According to DFT-r2SCAN, Pb$_3$Sn$_2$SeTe$_4$ [R-3m] (biaxial ε$_∥$ = -0.8%, (11-20) plane) has an E$_{strain}$ of 1.195 meV atom⁻¹ and a mean in-plane stress (negative in compression) of -0.742 GPa.

According to SOGGA, ordered Mg$_{0.5}$Zn$_{0.5}$BeS$_2$ [P-42m] (+2% biaxial strain in (001), no Poisson relaxation) has an E$_{strain}$ of 6.878 meV atom⁻¹ and a mean in-plane stress (negative in compression) of 3.217 GPa.

According to GFN1-xTB (tight binding), ordered AlP$_{0.5}$As$_{0.25}$Sb$_{0.25}$ [R3m] (biaxial ε$_∥$ = +3%, (0001) plane) has an E$_{strain}$ of 15.99 meV atom⁻¹ and a mean in-plane stress (negative in compression) of 3.647 GPa.

At the DFT-PBEsol level, Sc$_2$S$_3$ [C2/m] (uniaxial [010] strain of -0.75%) shows an E$_{strain}$ of 0.413 meV atom⁻¹ and a uniaxial stress (+ tensile, − compressive) of -0.860 GPa.

According to MACE-MPA-0 (machine-learned potential), RbCu$_2$VS$_4$ [Ama2] (under +2.25% shear between [100] and [010]) has an E$_{strain}$ of 0.268 meV atom⁻¹ and a shear stress of 0.148 GPa.

According to DFT-r2SCAN, ordered Rb$_{0.5}$K$_{0.5}$O [C2/c] (uniaxial [001] strain of +0.75%) has an E$_{strain}$ of 0.106 meV atom⁻¹ and a uniaxial stress (+ tensile, − compressive) of 0.224 GPa.

At the DFT-r2SCAN level, ScGaAl2N4 [Cmmm] (+1.2% uniaxial strain along [100]) shows an E$_{strain}$ of 1.593 meV atom⁻¹ and a uniaxial stress (+ tensile, − compressive) of 4.662 GPa.

According to r2SCAN+D3(BJ)-ATM, ordered BaMgSe$_{0.5}$S$_{1.5}$ [Pmm2] (uniaxial [001] strain of +2%) has an E$_{strain}$ of 2.584 meV atom⁻¹ and a uniaxial stress (+ tensile, − compressive) of 1.575 GPa.

According to GFN1-xTB (tight binding), γ-Si$_3$N$_4$ [Fd-3m] (uniaxial ε_[111] = +4.5%, ε$_⊥$ = 0) has an E$_{strain}$ of 27.61 meV atom⁻¹ and a uniaxial stress (+ tensile, − compressive) of 21.00 GPa.

At the DFT (LDA) level, CsRbHCl [R3m] (biaxial ε$_∥$ = +1.6%, (0001) plane) shows an E$_{strain}$ of 1.055 meV atom⁻¹ and a mean in-plane stress (negative in compression) of 0.319 GPa.

According to r2SCAN+rVV10, ZrMo$_2$O$_8$ [C2/m] (under +1.12% shear between [100] and [010]) has an E$_{strain}$ of 0.242 meV atom⁻¹ and a shear stress of 0.478 GPa.

At the optB86b-vdW level, zinc-blende GaSb [F-43m] (biaxial ε$_∥$ = +0.8%, (111) plane) shows an E$_{strain}$ of 1.058 meV atom⁻¹ and a mean in-plane stress (negative in compression) of 0.818 GPa.

According to r2SCAN+D3(BJ), 4H-SnS$_2$ [P6$_3$mc] (uniaxial [11-20] strain of -2.4%) has an E$_{strain}$ of 5.599 meV atom⁻¹ and a uniaxial stress (+ tensile, − compressive) of -3.271 GPa.

According to PET-MAD-S 1.6 (machine-learned potential), Cu2ZnSnSe3Te [Cm] (+1.2% biaxial strain in the (001) plane) has an E$_{strain}$ of 1.466 meV atom⁻¹ and a mean in-plane stress (negative in compression) of 0.771 GPa.

At the DFT-r2SCAN level, ordered SnGe$_{1.5}$Si$_{0.5}$N$_4$ [R3m] (uniaxial ε_[0001] = +1.5%, ε$_⊥$ = 0) shows an E$_{strain}$ of 3.293 meV atom⁻¹ and a uniaxial stress (+ tensile, − compressive) of 6.310 GPa.

According to MACE-MPA-0 (machine-learned potential), Ca$_3$AlO [Pm-3m] (uniaxial ε_[110] = +1%, ε$_⊥$ = 0) has an E$_{strain}$ of 0.719 meV atom⁻¹ and a uniaxial stress (+ tensile, − compressive) of 0.999 GPa.